DFT results

At the r2SCAN ΔSCF on r2SCAN+rVV10 geometries level, a surface Co atom (bonded to H and 9 Co, and to N of the adsorbate; 0.2 Å above the adsorbate-free surface's top heavy atom) beside the adsorbed product of the step NH3 → NH2* + H* (NH3 dissociates at a bond to H) on clean Co(0001) (surface coverage 1.19 nm⁻²) (remark: its calibration, in a metal, may not carry over; the product may have lower forms; about the mean of a spin-split line) shows a Co 2p3/2 core-level binding energy (CLBE, Fermi-level reference, aligned to one measured peak) of 778.41 eV.